Mo2N (R-3m) by PET-MAD-S 1.6 (machine-learned potential) → formation energy per atom -0.39 eV/atom; vs experiment: Mo2N (phase not stated): formation enthalpy -19.5 kcal/mol (298.15 K, combustion calorimetry)
FeCu3 (P4/mmm) by DFT (PBE) → formation energy per atom 0.08 eV/atom
Ag2CdHgAs2S6 (P1) by PET-OMat-S (machine-learned potential) → formation energy per atom -0.20 eV/atom
YZrCl2 (R3m) by PBE+D3(BJ) → formation energy per atom -1.44 eV/atom